First-principles data

MS2 run on HfN3V2 (space group P-6m2) finished: cell volume per atom = 9 Å^3/atom
DFT (PBEsol) run on CdPdTi6 (space group Pm-3) finished: cell volume per atom = 16 Å^3/atom
r2SCAN meta-GGA run on Al5PAs2Sb2 (space group Imm2) finished: cell volume per atom = 25 Å^3/atom
r2SCAN meta-GGA run on Rb2Na2Mg3ZnAs4 (space group Fmm2) finished: cell volume per atom = 26 Å^3/atom